Within transition-state theory on r2SCAN+rVV10 (no better than guessing on published processes), the initial uptake of AlCl3 after the inhibitor aniline (100 Pa; a layer with a one-molecule gap in each cell wherever it stays) on bare W(110) versus amorphous Si3N4 with 4.3 NH2 and 4.3 NH per nm² (precursor at 10 Pa) (remark: this method missed its lab check on sticking probabilities; first steps on ideal surfaces, not a film's selectivity; one patch of a glass that a learned potential made; the slab has a lower form; this approach missed its lab check on selectivity; uptake on Si3N4 may be too high; uptake on W(110) may be too high) is found to have a lg of the substrate-to-substrate uptake rate ratio, W(110) divided by Si3N4, T = 150 °C of 0.0, a lg of the substrate-to-substrate uptake rate ratio, W(110) divided by Si3N4, T = 250 °C of 0.0 and a lg of the substrate-to-substrate uptake rate ratio, W(110) divided by Si3N4, T = 350 °C of 0.0.